Computed values

## Fe2CoPt2 (C2/m)
r2SCAN results
magnetisation: 1.52 T
spin polarisation at Fermi level: -49 %

## Ag1 As2 Ni1 Sr2 (P-6m2, No. 187)
r2SCAN results
states at the Fermi level: 0.51 per eV per atom

## Ca3 S8 Y5 (R-3m, No. 166)
r2SCAN results
resistivity times mean free path along worst axis: 21.2 ×10⁻¹⁶ Ω m²

## I3 In1 K1 Li1 (P2_1/m, No. 11)
r2SCAN+rVV10 results
mean Bader charge (K): 0.83 e
mean Bader charge (Li): 0.89 e
mean Bader charge (In): 0.63 e
mean Bader charge (I): -0.78 e

## Ir1 Pt1 Sc1 Zn1 (Pmmm, No. 47)
r2SCAN results
mean Bader basin volume (Sc): 9.1 Å³
mean Bader basin volume (Ir): 20.2 Å³
mean Bader basin volume (Pt): 20.2 Å³
mean Bader basin volume (Zn): 11.3 Å³

## Hf3Ni3PdAs4 (Pm)
r2SCAN results
energy of formation: -0.79 eV/atom

## Hf1 In1 (C2/m, No. 12)
r2SCAN results
quadrupole coupling size (In): 302 MHz
highest NQR line (In): 49.9 MHz

## Ac1 Ca2 K1 Te4 (P2/m, No. 10)
HSE06 results
computed band gap: 1.69 eV

## Cu1 Rh2 (P-3m1, No. 164)
r2SCAN results
interband ε2 (3 eV): 15
interband ε2 (5 eV): 4.3

## Mo1 Pd9 Zn2 (P4/mmm, No. 123)
r2SCAN results
mean Bader charge (Mo): 1.10 e
mean Bader charge (Pd): -0.24 e
mean Bader charge (Zn): 0.54 e

## ordered Na1.5Li0.5MnO3 (C2/m, No. 12)
r2SCAN+U results
mean electron mass: 3.30 m_e

## Ag1 La2 Rh2 (Immm, No. 71)
r2SCAN results
states at the Fermi level: 0.63 per eV per atom

## Fe2Mo2O7(SeO3)2·H2O (C2/c, No. 15)
r2SCAN+U results
elastic constant (C11): 113 GPa
elastic constant (C12): 27.8 GPa
elastic constant (C13): 29.2 GPa
elastic constant (C22): 142 GPa
elastic constant (C23): 31.6 GPa
elastic constant (C33): 56.6 GPa

## Hf1 Pd9 Ta2 (I4/mmm, No. 139)
r2SCAN results
states at the Fermi level: 0.31 per eV per atom

## K2CuCl4·2H2O (P42/mnm)
r2SCAN+U results
quadrupole coupling size (Cu): 89.0 MHz
highest NQR line (Cu): 44.8 MHz
field gradient Vzz (O): -16.1 ×10²¹ V/m²
field gradient's asymmetry (O): 0.43
quadrupole coupling size (O): 9.95 MHz
highest NQR line (O): 2.89 MHz

## Ag9 Ga2 In1 (P4/mmm, No. 123)
r2SCAN results
energy of formation: 0.00 eV/atom

## CeAg3F8 (R-3m)
HSE06 results
computed band gap: 0.00 eV

## Pt1 Sc1 Sn1 (P-62m, No. 189)
r2SCAN results
computed band gap with spin-orbit coupling: 0.00 eV

## Y6Zn2Bi (Immm)
r2SCAN results
interband ε2 (0.5 eV): 60
interband ε2 (0.75 eV): 51
interband ε2 (1 eV): 35
interband ε2 (1.25 eV): 28
interband ε2 (1.5 eV): 20
interband ε2 (2 eV): 15

## Zr2Te4O11Cl2 (P-1)
r2SCAN+rVV10 results
computed least direct gap with spin-orbit coupling: 3.52 eV

## Au1 Ir1 Sr4 (P4/mmm, No. 123), Ir-193 Moessbauer spectrometry
r2SCAN results
isomer shift against Ir metal (Ir): 2.21 mm/s

## Co1 Ni1 (C2/m, No. 12)
r2SCAN results
quadrupole coupling size (Ni): 1.79 MHz
highest NQR line (Ni): 1.03 MHz

## Al4 Ba7 Sn9 (Fmm2, No. 42)
r2SCAN results
nearest neighbours (Al–Sn): 2.62 Å
nearest neighbours (Ba–Sn): 3.41 Å

## Ag1 Bi1 Se2 (R-3m, No. 166)
r2SCAN+rVV10 results
distance to the next valence band: 0.44 eV